{"compound": "TiPtSTe3", "system": "nanosheet, +0.75% equibiaxial in-plane strain", "method": "r2SCAN+rVV10", "remark": "doubtful", "work function φ [eV]": 4.48}
{"compound": "TaSnS4", "system": "nanosheet, -0.75% in-plane uniaxial strain perpendicular to the shortest lattice vector", "method": "LDA", "work function φ [eV]": 5.68}
{"compound": "WAsBr", "system": "sheet, -1% biaxial strain in its plane", "method": "rev-vdW-DF2", "work function φ [eV]": 4.51}
{"compound": "Zr2SSe2Te", "system": "sheet", "method": "PBE", "remark": "doubtful", "work function φ [eV]": 5.15}